Simulation summary

With RPA, on RPBE's structures, we obtain for the (100) surface plane of La-Rh-Al compound LaRh₂Al₃ (Cmcm) an adsorption energy of CO in the random phase approximation of -2.30 eV.

Calculations on chalcopyrite zinc germanium phosphide with the study of doping limits (r²SCAN+rVV10, against HSE06's band edges) yield a p-type dopability limit above the valence band edge of -0.16 eV and a CBM energy minus n-type Fermi-level pinning energy of 0.24 eV.

With r2SCAN, we obtain for the strontium gallium iridium oxide SrGaIrO₆ (P312) a heat of formation of -1.6 eV atom⁻¹.

With r2SCAN, we obtain for Zn₁₅PdO₁₂S₄ (P1) (remark: the magnetic order is undecided) a magnetic moment per atom of 0.1 μB per atom.

With band alignment in G0W0 (on r²SCAN's bands), we obtain for the (210) surface of Hg4BeSe5 (I-4) a G0W0 ionization potential of 6.23 eV and an EA (G0W0) of 5.70 eV.

Calculations on SrCu2GeS4 (I-42m) with r2SCAN yield a magnetic moment per atom of 0.0 μB per atom.

Calculations on the (101̄) surface plane of sodium palladium bromide Na₂PdBr₆ (P2₁/c) with r²SCAN+rVV10 yield a γ_surf of 0.2 J/m2.

With LDA, we obtain for the (110) surface plane of thorium tungsten silicide ThWSi₂ (Pnma) a work function Φ of 4.0 eV.

With r2SCAN, we obtain for the (010) surface plane of holmium niobium silicide Ho₂Nb₃Si₄ (Pnma) an adsorption energy of intact N₂ (r²SCAN) of -1.03 eV.

With r²SCAN+rVV10, we obtain for the (100) surface plane of lutetium magnesium telluride Lu₂MgTe₄ (Fd3̄m) (remark: may be polar) a γ_surf of 0.7 J/m2.

Calculations on the lanthanum iridium germanide LaIrGe₃ (I4mm) with r2SCAN yield a density ρ of 9.12 g cm⁻³, a signed distance to the hull of all other phases (positive above) of -57 meV atom⁻¹, a cohesive energy of 5.31 eV atom⁻¹ and a DOS at the Fermi level of 0.28 per eV per atom.

With HSE06, we obtain for Cu(NH3)2(C2N3)2 (P21/c) a theoretical band gap of 3.9 eV.

With r2SCAN, we obtain for the (110) surface plane of A15 V₃Co (spin polarization neglected) a work function Φ of 4.1 eV.

With r2SCAN, we obtain for the scandium nickel germanide Sc₃NiGe₂ (Pnma) an average volume per atom of 19 Å3/atom.

With r2SCAN, we obtain for the niobium arsenide Nb₅As₄ (I4/m) a magnetic moment per atom of 0.0 μB per atom.

With r2SCAN, we obtain for Sr₂Fe₂OSe₂F₂ (I4/mmm) a heat of formation of -2.3 eV atom⁻¹.